Formula & Symmetry & Case & Theory & Remark & Result \\
\hline
HgAsP & C2 & -3.6% uniaxial strain along [010] & HSE06 & - & calculated electronic band gap 0.00 eV \\
C14H8O2 & P21/c & at 1.5 GPa & rVV10 & - & m$_e$* 2.34 m0 \\
NiAgAs & F$\bar{4}$3m & - & HSE06 & - & average DOS within approximately ±0.2 eV of the Fermi level 0.427 states/eV per atom; mean Fermi speed 8.939 10⁵ m/s \\
HfSb & P4/nmm & - & PBEsol & - & average DOS within approximately ±0.2 eV of the Fermi level 0.567 states/eV per atom; mean Fermi speed 5.167 10⁵ m/s; ΔE (vs. P63/mmc phase) -35.83 meV atom⁻¹ \\
Sr$_3$Sc$_4$O$_9$ & R3 & - & r²SCAN & - & m$_e$* 0.78 m0 \\
Ti5WRu4 & P4/mmm & - & MS1 & doubtful: it includes the strain energy of another functional's geometry & enthalpy of formation -0.68 eV atom⁻¹ \\
C$_{10}$H$_{11}$NTe & P$\bar{1}$ & at 2 GPa & LDA & - & calculated minimum vertical band gap 2.592 eV \\
AgCu$_2$GaSe$_4$ & I$\bar{4}$2m & - & PBEsol+D3(BJ) & doubtful: it includes the strain energy of another functional's geometry & enthalpy of formation -0.15 eV atom⁻¹ \\